{"compound": "cubic niobium(IV) carbide", "system": "on the lattice of NbN", "lab value": "NbC (Fm-3m): bulk modulus = 307 GPa (initial value from lattice parameter compression, shock-based marker pressure scale, high-pressure X-ray diffraction)", "method": "MACE-MPA-0 (machine-learned potential)", "bulk elastic modulus [GPa]": 391}
{"compound": "zinc-blende SiGe", "space_group": "F-43m, No. 216", "method": "r²SCAN", "bulk elastic modulus [GPa]": 86}
{"compound": "WMo3S8", "space_group": "Imm2, No. 44", "system": "+0.5% biaxial strain in the (010) plane", "method": "PET-OMAD-S+D3(BJ) (machine-learned potential)", "strain energy per atom [meV per atom]": 0.766, "average in-plane stress (tensile positive) [GPa]": 1.495}
{"compound": "AlLuSc2O6", "space_group": "P-6m2, No. 187", "system": "+1.5% uniaxial strain along [0001]", "method": "GGA-PBEsol", "cell parameter a [Å]": 3.410, "length of lattice vector c [Å]": 11.91, "ρ_calc [g cm⁻³]": 5.370, "average nearest-neighbor distance [Å]": 2.011, "minimum first-shell coordination distance d_min of Al [Å]": 1.822, "maximum first-shell bond length around aluminum [Å]": 1.969}
{"compound": "AlB3P4", "space_group": "P-6m2", "method": "PBE+D3(BJ)", "formation energy from the elements [eV/atom]": 0.45}
{"compound": "CaCl2", "system": "sheet, -3% uniaxial strain in its plane, at right angles to a shortest lattice vector", "method": "HSE06@PBE", "calculated VBM–CBM gap [eV]": 7.53}
{"compound": "Zr2CO", "space_group": "Fd-3m", "method": "GGA-PBE", "ρ_calc [g cm⁻³]": 6.863, "average nearest-neighbor distance [Å]": 2.305, "cell parameter a [Å]": 9.340}
{"compound": "Y3ScO6", "space_group": "R-3", "method": "MACE-MPA-0 (machine-learned potential)", "volume [Å³/atom]": 14.5}
{"compound": "Co5PtFeMn", "space_group": "Pmmm, No. 47", "system": "+1% uniaxial strain along [010]", "method": "GGA-PBEsol", "density of states within about 0.2 eV of the Fermi energy [states/eV per atom]": 1.258, "spin polarisation of the electronic states near the Fermi level [%]": -36.66, "largest atomic spin magnetic moment [μB]": 2.943}
{"compound": "Ga2Sc2SbN5", "space_group": "I-4m2, No. 119", "method": "GGA-PBEsol", "remark": "doubtful: the gap is so narrow that the bands may be inverted", "directional harmonic mean hole mass ⟨1/mh*⟩⁻¹ [m_e]": 1.448}
{"compound": "AgF2", "system": "sheet", "method": "PBE+U", "calculated VBM–CBM gap [eV]": 0.00}
{"compound": "AlGa2As2Sb", "space_group": "Imm2, No. 44", "system": "+1.5% uniaxial strain along [100]", "method": "PBE0@PBE", "calculated VBM–CBM gap [eV]": 1.65}
{"compound": "PbAlO2", "space_group": "P63/mmc, No. 194", "method": "MACE-MPA-0 (machine-learned potential)", "elastic constant C44 [GPa]": 34.62, "polycrystalline Poisson's ratio ν (Hill average)": 0.264, "vL (polycrystal) [km s⁻¹]": 4.058, "S-wave velocity of the polycrystalline material [km s⁻¹]": 2.300, "θD from elastic constants [K]": 289.5}
{"compound": "Al6NbTi", "space_group": "P4/mmm, No. 123", "method": "GGA-PBE", "ρ_calc [g cm⁻³]": 3.936, "average nearest-neighbor distance [Å]": 2.718, "cell parameter a [Å]": 3.844, "length of lattice vector c [Å]": 8.641, "average nearest-neighbor distance at the 12-coordinate Nb site [Å]": 2.841}
{"compound": "AlGa2As3", "space_group": "P3m1, No. 156", "system": "-1.2% biaxial strain in the (0001) plane", "method": "PET-MAD-S 1.6 (machine-learned potential)", "strain energy per atom [meV per atom]": 3.190, "average in-plane stress (tensile positive) [GPa]": -1.938}
{"compound": "VZrSe4", "space_group": "Pc, No. 7", "system": "-3.6% biaxial strain in the (001) plane", "method": "HSE", "largest atomic spin magnetic moment [μB]": 1.592}
{"compound": "HfSc2CaO6", "space_group": "R32, No. 155", "method": "GGA-PBE", "directional harmonic mean hole mass ⟨1/mh*⟩⁻¹ [m_e]": 0.781}
{"compound": "Nd2O2Se (neodymium oxyselenide)", "space_group": "P-3m1, No. 164", "system": "-1% biaxial strain in the (0001) plane", "method": "r²SCAN", "net magnetization [μB/atom]": 1.20}
{"compound": "Co3Fe", "space_group": "P4/mmm, No. 123", "method": "WC", "net magnetization [μB/atom]": 1.85}
{"compound": "MnFe4Pt5", "space_group": "P2/m", "method": "r²SCAN+rVV10", "remark": "not the ground state", "net magnetization [μB/atom]": 1.83}
{"compound": "TiSiC2", "space_group": "P63mc, No. 186", "method": "GGA-PBE", "volume [Å³/atom]": 11.8}
{"compound": "ZnLiH2", "space_group": "P4/mmm, No. 123", "method": "vdW-DF", "density of states within about 0.2 eV of the Fermi energy [states/eV per atom]": 0.165, "average electron speed at the Fermi level [10⁵ m/s]": 8.656}
{"compound": "rutile molybdenum(IV) oxide", "space_group": "P42/mnm, No. 136", "system": "started as P21/c", "method": "GGA-PBEsol", "largest atomic spin magnetic moment [μB]": 1.573, "total energy with respect to the rutile-type structure [meV per atom]": -36.42}
{"compound": "CoFeSi4", "space_group": "R-3m, No. 166", "system": "at 5 GPa", "method": "r²SCAN", "density of states within about 0.2 eV of the Fermi energy [states/eV per atom]": 0.541}